Calculated properties

According to binary-encounter-Bethe (BEB) theory on G0W0 levels//ωB97X-D3(BJ), gaseous GeCl3(Me-amd) (name: trichloro(N,N'-dimethylacetamidinato)germane) (remark: not checked against measurements) has a total EI cross section (10 eV) of 0.108 Å², a total EI cross section (12 eV) of 1.01 Å², a total EI cross section (15 eV) of 4.25 Å², a total EI cross section (20 eV) of 10.8 Å², a total EI cross section (30 eV) of 20.0 Å² and a total EI cross section (50 eV) of 27.4 Å².
At the r²SCAN+rVV10//rev-vdW-DF2 level, the reaction Ir(MeCp)(cod)* → Ir(cyclo[CCH2CH2CHCHCH2CH2CH])(MeCp)* + H* on Ir(111) precovered with 7.4 O per nm² (1.61 nm² cell, cod: 1,5-cyclooctadiene) (remark: the same calculation in rev-vdW-DF2 missed its lab check on clean surfaces' barriers; it binds differently on the clean surface; the clean surface's value is doubtful) shows a change in transition-state energy from the clean surface, with both energies relative to the gas of 1.11 eV.
At the PBEsol ΔSCF on r²SCAN geometries level, Ta on Zr's site next to interstitial H in monoclinic ZrO2 (P21/c) (charge 0, atom: Zr with 7 O at 2.05 to 2.31 Å and 1 H at 2.34 Å, 2.3 Å from the defect) (remark: such values missed their lab check, which had only other elements) shows a Zr 3d XPS chemical shift relative to the defect-free host of 0.01 eV.
According to r²SCAN ΔSCF on r²SCAN+rVV10 geometries, an O atom (in C4H13HfN2O; bonded to H and Hf; accepting an H bond from O) of the adsorbed product of the step O-Hf(NMe2)3* + H2O → O-Hf(NMe2)2(OH)* + HNMe2 (earlier: Hf(NMe2)4 binds at O-H and loses NMe2 as HNMe2) on OH-terminated amorphous InGaZnO4 (6.9 OH nm⁻²) (adsorption density 0.86 nm⁻²) (remark: its lab check passed, but had no case like this; one small patch, and a learned potential made the glass; the surface is metastable, as it has a lower form; the product may have lower forms) has an O 1s binding energy (referenced to the vacuum level of the adsorbate-free surface, calibrated to one measured line) of 536.13 eV, an O 1s CLS relative to the substrate component of 1.58 eV, an initial-state term of ΔEB(O 1s) relative to the substrate line of 0.25 eV and an O 1s core-level shift from the substrate line (final-state part only) of 1.33 eV.
According to a mean-field microkinetic model on RPBE//rev-vdW-DF2 (worse than guessing on published processes), thermal ALD of MoSi2 on Si-terminated hexagonal MoSi2(10-11) from MoBr4, then SiH4 (doses: 10 Pa for 2 s then 100 Pa for 10 s, with 5 s purges) (remark: this model missed its lab check; growth from the precursor alone may be false; some by-products' volatility is assumed; saturation is unsure, as dense layers rebuild the surface; no growth of MoSi2; that may be false, as this functional puts deposition too far uphill) has a net Mo gain per ALD cycle at a substrate temperature of 100 °C of 0.00 atoms/nm² and a net Si gain per ALD cycle at a substrate temperature of 100 °C of 0.00 atoms/nm².
According to transition-state theory on r²SCAN+rVV10, one Kr atom in carbon-doped oxide (SiCOH) with one CH3 per Si (amorphous Si22C22O33H66 model) (bottleneck of one cell, d(center–nearest atom) = 1.68 Å in the unperturbed host, guest–host d_min = 2.71 Å for Kr···H) (remark: not checked against measurements; the glass is a bond-switching model; the gas only turns or shifts at the saddle; the top is approximate, as no saddle converged; uncertain by an order of magnitude or more; a real film may be far more permeable) has a log10 of that cell's dilute-gas permeability in mol/(m s Pa) at 25 °C of -20.3, a log10 of that cell's dilute-gas permeability in mol/(m s Pa) at 200 °C of -17.9 and a log10 of that cell's dilute-gas permeability in mol/(m s Pa) at 400 °C of -16.7.
At the DFT (r2SCAN) level, an In vacancy near the interface of pseudomorphic In0.5Ga0.5As on InP(001) (0.8 Å from interface 1 on the InP side, at a site with 2 As and 2 P nearest neighbours) (remark: one site in one model; one charge is only metastable; the defect moves or rebonds away from this site; not converged with the cell's size; the same calculation in HSE06 missed its lab check) shows a (+3/+1) charge transition level above the VBM of In0.5Ga0.5As of -0.30 eV, a (+1/0) charge transition level above the VBM of In0.5Ga0.5As of 0.54 eV and a (+1/-2) charge transition level above the VBM of In0.5Ga0.5As of 0.26 eV.
According to rev-vdW-DF2, substitutional Ni at the Si site 0.7 Å below the Si/Ti-terminated TiSi(210) surface (cell axes ordered b < c < a) has a Ni height above the topmost atoms of the clean surface of -0.89 Å, a deviation of the nickel atom from the regular lattice position of 0.23 Å, a Ni–Si nearest-neighbour distance of 2.34 Å, a Ni–Ti nearest-neighbour distance of 2.44 Å, a Bader effective charge of Ni of -1.18 e and a maximum relaxation distance of any host atom of 0.12 Å.
According to ωB97M-V//ωB97X-D3(BJ), the gas-phase dissociation WCl5(NEt2)⁻ → WCl4(NEt2) + Cl⁻ (remark: not checked against measurements; far from the other functionals) has an energy change on dissociation at 0 K of 2.26 eV.
According to harmonic transition-state theory on rev-vdW-DF2, the reaction MoO2(acac)2* → MoO2(CH3C(O)CHC(CH2)O)(acac)* + H* on Mo(321) precovered with 7.8 H per nm² (1.67 nm² cell, acac: acetylacetonate) (remark: this method missed its lab check on clean surfaces' barriers; the barrier may be far too high, as the path may not begin at the reactant's lowest pose; may be too fast, as any rise to the separated fragments isn't counted; further bonds break past the saddle) has a base-10 logarithm of the forward reaction rate constant in s⁻¹ at 200 °C of 4.9, a base-10 logarithm of the forward reaction rate constant in s⁻¹ at 300 °C of 6.3, a base-10 logarithm of the forward reaction rate constant in s⁻¹ at 400 °C of 7.3 and a base-10 logarithm of the reaction probability per incident gas molecule at 300 °C, if not blocked by the layer of 0.0.
At the DFT (r2SCAN) level, an In atom (bonded to 6 O; 2.03 Å from the defect) at an O vacancy (charge +2; the missing O was bonded to 3 In; nearest metals In at 2.0 Å, In at 2.1 Å, In at 2.2 Å, In at 3.4 Å and In at 3.6 Å) in amorphous In2O3 (remark: such values missed their lab check, which had only other elements; a learned potential made the glass) shows an indium-115 quadrupolar coupling C_Q of 142 MHz and an electric-field-gradient (EFG) asymmetry η of 0.33.
At the hybrid DFT (HSE06) level, In on Si's site next to interstitial Fe in diamond cubic Si (Fd-3m) (in its lowest form at each charge) shows a hydrostatic strain-induced shift in formation energy for charge state q = 0 at ΔV/V = -1.5% of 154 meV, a hydrostatic strain-induced shift in formation energy for charge state q = 0 at ΔV/V = +1.5% of -149 meV, a formation energy shift for q = 0 under -2% in-plane biaxial strain on (001), energetically preferred orientation of 215 meV, a formation energy shift for q = 0 under +2% in-plane biaxial strain on (001), energetically preferred orientation of -270 meV, a strain-induced shift in formation energy for the lowest-energy defect orientation, uniaxial stress along [110], -1% strain, q = 0 of 40 meV and a strain-induced shift in formation energy for the lowest-energy defect orientation, uniaxial stress along [110], +1% strain, q = 0 of -64 meV.
According to PBEsol ΔSCF on HSE06 geometries, a Si atom (bonded to 1 F at 1.60 Å, 1 O at 1.64 Å and 2 Si at 2.33 Å; bonded to the added F; 0.6 Å into the Si from the Si/SiO2 interface at the channel's upper face) at a Si dangling bond (backed by two Si and one O) with added F (charge 0; 0.1 Å into the amorphous SiO2 from the Si/SiO2 interface at the channel's upper face) in a stack of La-doped HfO2/SiO2 on Si(001) (remark: atoms' shifts narrowly missed their lab check; one small model of the interface; the frozen core made Si's shifts 12% too large in test molecules) has a ΔBE (Si 2p, same atom, with defect minus without) of 0.79 eV, an initial-state component of the Si 2p CLS vs. the same atom in the defect-free cell of 0.64 eV and a core-hole screening contribution to the Si 2p shift with respect to the same atom in the absence of the defect of 0.15 eV.
At the DD-RSH-CAM level, substitutional rhenium on the cadmium site (Re_Cd) in hexagonal CdSe shows a q_max (stable charge states) of 3 e and a lowest value of q among the stable charge states of 0.00 e.
At the harmonic transition-state theory on r²SCAN+rVV10//rev-vdW-DF2 level, the elementary step CH3CH2OH* → CH3CH2O* + H* on the Ru(0001) surface precovered by 3.1 Me-amd nm⁻² (1.59 nm² cell, Me-amd: N,N'-dimethylacetamidinate) (remark: the same calculation in rev-vdW-DF2 missed its lab check on clean surfaces' barriers; any barrier to entering the layer is left out) shows a base-10 logarithm of the reaction probability per incident gas molecule at 300 °C, if not blocked by the layer of -3.6.
According to harmonic transition-state theory on rev-vdW-DF2, the reaction Ti(N(CH3)2)2Cl2* + H* → Ti(N(CH3)2)2Cl* + HCl* on Si-terminated C54-TiSi2(111) precovered with 13.9 H per nm² (cell cross-section 1.36 nm^2) (remark: this method missed its lab check on clean surfaces' barriers; the surface itself rearranges; the barrier may be too high, as the path starts above the reactants' lowest state; the layer rearranges into a higher form than its reference, and a lower one may exist; may include a further rebuilding of the surface; may be too fast, as any rise to the separated fragments isn't counted) has a lg(kf/s⁻¹) at 200 °C, site-normalised, unit coverages of -10.4, a lg(kf/s⁻¹) at 300 °C, site-normalised, unit coverages of -6.3 and a lg(kf/s⁻¹) at 400 °C, site-normalised, unit coverages of -3.3.
According to HSE06 ΔSCF on r²SCAN+rVV10 geometries, an N atom (in C2H6N; bonded to 2 C, and to Ge of the surface) of reacted Sn(NMe2)4 (split into C6H18N3Sn (on Ge) and C2H6N (on Ge)) on clean Ge(100)-p(2×2) with buckled dimers (adsorption density 0.78 nm⁻²) (remark: its lab check passed, but had no case like this; other products may be lower) has a N 1s binding energy (referenced to the vacuum level of the adsorbate-free surface, calibrated to one measured line) of 402.62 eV.
At the PBE0-D3(BJ)//ωB97X-D3(BJ) level, gaseous SiF3(iPr-amd) (name: (N,N'-diisopropylacetamidinato)trifluorosilane) (remark: not checked against measurements; the ion is at best metastable) shows a vertical detachment energy (VDE) of the anion of 1.39 eV.
At the transition-state theory on RPBE//r²SCAN+rVV10 level, the ligand transfer F* + Zn(C2H5)2 → C2H5* + ZnF(C2H5), which hands C2H5 to a top Al atom (originally bonded to 2 O and 2 F) on amorphous Al2O3 film surface carrying 7.2 fluorine atoms per nm² (1.11 nm^2 surface supercell) (remark: r2SCAN+rVV10 missed its lab check on barriers; one patch of a glass that a learned potential made; the products lie above the transition state; the surface is metastable, as it has a lower form; this method's largest rise lies between other states) shows a log10 of the pseudo-first-order rate constant in s⁻¹ per free site, from the gas at 1 Torr and 150 °C of -7.3, a log10 of the pseudo-first-order rate constant in s⁻¹ per free site, from the gas at 1 Torr and 250 °C of -6.0 and a log10 of the pseudo-first-order rate constant in s⁻¹ per free site, from the gas at 1 Torr and 350 °C of -5.0.
At the G0W0@ωB97X-D3(BJ)//ωB97X-D3(BJ) level, gaseous PdCpH (name: (cyclopentadienyl)hydridopalladium) (remark: not checked against measurements) shows a vertical ionization energy from occupied level 7 (counted from the HOMO, degenerate levels as one) of 13.2 eV, a vertical ionization energy from occupied level 8 (counted from the HOMO, degenerate levels as one) of 13.7 eV, a vertical ionization energy from occupied level 9 (counted from the HOMO, degenerate levels as one) of 14.1 eV, a vertical ionization energy from occupied level 10 (counted from the HOMO, degenerate levels as one) of 17.6 eV, a vertical ionization energy from occupied level 11 (counted from the HOMO, degenerate levels as one) of 18.0 eV and a vertical ionization energy from occupied level 12 (counted from the HOMO, degenerate levels as one) of 22.5 eV.
According to rev-vdW-DF2, the reaction Si3H8* → SiH3SiHSiH3* + H* on Si-terminated tetragonal WSi2(112) precovered with 9.6 CO per nm² (cell cross-section 1.24 nm^2) (remark: the layer has a lower arrangement that the search missed; the surface itself rearranges; counts from the reactant's rearranged layer; the top may be too high, as its layer is in a higher form than the reactant's; the search may have missed a lower arrangement of the layer; may include a further rebuilding of the surface; the layer is metastable) has a Si-H bond length in the transition state (breaking bond) of 1.76 Å, a magnitude of the imaginary vibrational wavenumber at the saddle point, slab kept rigid of 548 cm^-1, a q_ads(TS), net Bader charge of 0.15 e and a ZPVE correction to the forward barrier height of -0.10 eV.
According to LDA on r²SCAN+rVV10 geometries, a wurtzite-type Ga0.67Sc0.33N(0001) capacitor with Rh-terminated RhAl(001) electrodes at zero bias (film thickness: 8 cation planes, alloy order: zigzag minority-cation chains, electrodes: CsCl-type RhAl strained to the film, interfaces: abrupt, single domain) (remark: the same calculation in HSE06 missed its lab check) has an n-type SBH (polarization away from the interface) of 2.00 eV, a φBn at the interface where P points from the film into the electrode of 1.54 eV, a hole barrier height for polarization directed away from the interface of 1.07 eV and a hole barrier height for polarization directed toward the interface of 1.53 eV.
At the ωB97M-V//ωB97X-D3(BJ) level, gaseous MnCpI shows a ground-state spin degeneracy 2S+1 of 6.
At the PBE0-D3(BJ)/SMD//B3LYP-D4 level, SiGe etching by aqueous HF2⁻ plus NH4⁺ (cluster GeH(SiH3)(OH)-SiH3, Ge-Si bond broken) (with 3 extra waters treated explicitly, 1 mol L⁻¹ preassembled etchant, direct pathway involving no adduct) (remark: this method missed its lab check) shows a ΔGRC relative to isolated reactants (T = 25 °C) of 22.1 kJ mol⁻¹, a ΔG(25 °C) for separated reactants → TS (Ge–Si cleavage with Ge–F formation and 2 H transfers) of 141.9 kJ mol⁻¹ and a Gibbs free energy of the product complex relative to the separated reactants at 25 °C of 6.7 kJ mol⁻¹.
According to r²SCAN ΔSCF on r²SCAN+rVV10 geometries, a Cl atom (in Cl4Ta; bonded to Ta, and to Al of the surface; one of 3 alike) of reacted TaCl5 (split into Cl4Ta (on Al and N) and Cl (on Al)) on clean AlN(10-10) surface (adsorption density 1.08 nm⁻²) (remark: not checked against measurements; other products may be lower) has a Cl 2p3/2 BE shift from the 5-atom average of Cl bonded to Ta in gas-phase TaCl5 of -1.38 eV, an initial-state Cl 2p3/2 core-level shift vs. Cl bonded to Ta in gas-phase TaCl5, averaged over 5 such atoms of -0.40 eV and a final-state (screening) contribution to the Cl 2p3/2 binding-energy shift relative to Cl bonded to Ta in gaseous TaCl5, averaged over 5 such atoms of -0.98 eV.
According to HISS, a vacancy–hydrogen defect pair (V_Ge–H_i) in zincblende SiGe (atomically ordered alloy, net magnetization 0 μB/cell (q = -1), 1 μB/cell (q = -2)) (remark: the same atoms are lower as another defect; the spin is unsure; a lower electronic state was found; such values missed their lab check) has a lattice relaxation energy in charge state -1, starting from the relaxed structure of charge state -2 of 0.22 eV, a Huang-Rhys parameter for charge state -1, from the relaxed geometry of charge state -2 of 18, an effective vibrational quantum ħΩ at charge -1 along the generalized coordinate Q between charge states -1 and -2 of 13 meV, a lattice relaxation energy in charge state -2, starting from the relaxed structure of charge state -1 of 0.23 eV, a Huang-Rhys parameter for charge state -2, from the relaxed geometry of charge state -1 of 20 and an effective vibrational quantum ħΩ at charge -2 along the generalized coordinate Q between charge states -1 and -2 of 11 meV.
At the r²SCAN+rVV10 level, the etch step (*O)TiF3 + H2O(g) → *OH + TiF3(OH)(g) (H2O breaking the last Ti-O back bond; once the site has reacted with 2 HF; Ti in place of the reacting Si atom; the site also has a dative bond to *OH) on α-cristobalite SiO2 cut along the (101) plane and hydroxylated to 4.9 Q³ Si–OH groups per nm² (supercell cross-section 1.63 nm²) (remark: the saddle covers only a later part of the step) shows a zero-point energy correction to the barrier relative to the adsorbed reactant of -0.09 eV and a zero-point energy correction to the TS energy with respect to the isolated reactants of 0.00 eV.
According to PBEsol on HSE06 geometries, O on As's site next to S on As's site in zinc-blende GaAs (F-43m) (charge +1, spin 1/2, about Cs symmetry) (remark: this charge is never the stable one) has a total net spin on arsenic atoms of 0.33 electrons, a total net spin on gallium atoms of 0.54 electrons, a total net spin on oxygen atoms of 0.08 electrons and a total net spin on sulfur atoms of 0.06 electrons.
At the RPBE on r²SCAN geometries level, V migration by the vacancy mechanism in NbAl3 (I4/mmm) (on Al's site, paired with a vacancy of Al) (remark: the same calculation in r2SCAN missed its lab check; an upper bound) shows a Q at fixed vacancy concentration of 0.89 eV.
At the HISS level, a Ge DB backed by three Ge atoms near the Ge(001)/SiO2 interface (in the germanium, 1.0 Å away from interface 2) (remark: one site in one model; one charge is only metastable; the same calculation in HSE06 failed its lab check on Si and SiC) shows a +1/0 CTL with respect to the VBM of Ge of -0.37 eV.
According to HSE06 on r²SCAN geometries, an O atom (bonded to 2 In and 1 Zn; to 3 In and 1 Zn without the defect; 1.68 Å from the defect) at interstitial H (charge -1; as a hydroxyl; nearest metals Zn at 2.4 Å, In at 2.6 Å, In at 2.9 Å, In at 3.0 Å and In at 3.0 Å) in amorphous InZnO_x (In/Zn = 5/1) (remark: such values missed their lab check; a learned potential made the glass; the structure isn't a minimum in HSE06; it may ionize in a larger cell; metals trap two of the electrons, and in HSE06 such forms are almost never as stable as charge +1; includes a lasting rearrangement of the glass) has a ¹⁷O quadrupole coupling constant (C_Q) of -3.19 MHz.
According to PBE0-D3(BJ)/SMD//B3LYP-D4, the aqueous oxidation of the Si-Ge bond of SiH-Ge at a corner of a ten-atom cage cut from silicon and capped with H, as on a (111) face, with Si elsewhere (a cluster model of SiGe) by peracetic acid (concerted oxidation with 3 additional explicit waters, etchant concentration 1 mol L⁻¹) (remark: this method missed its lab check; ωB97M-V's barriers for Ge and SiGe are far above those from measured etch rates) has a Δ‡G at 25 °C (greatest increase from the reactants or any preceding local minimum) of 106.5 kJ mol⁻¹ and a log10 of the Eyring rate constant per bond (s⁻¹) at 25 °C and 1 M etchant of -5.9.